Q: What does DFT-r2SCAN give for TaHfC2 (No. 123)?
A: The Bader volume averaged over Hf sites is 10.5 Å³, the Bader volume averaged over Ta sites is 11.2 Å³ and the Bader volume averaged over C sites is 12.5 Å³.